Computed values

RPBE//rev-vdW-DF2 predicts that the reaction of adsorbed N(CH3)2 with adsorbed N2H4 to form adsorbed HN(CH3)2 and NH2NH on Mo(111) has an energy barrier measured from the isolated adsorbed reactants of 0.18 eV.
r2SCAN+rVV10//rev-vdW-DF2 gives the reaction RuOF4* + Al* → RuOF3* + AlF* on Ru(0001) (remark: the same calculation in rev-vdW-DF2 missed its lab check; a lower minimum lies just before the saddle; further bonds break past the saddle; the top lies below the separated reactants or products) an energy barrier measured from the isolated adsorbed reactants of -0.70 eV.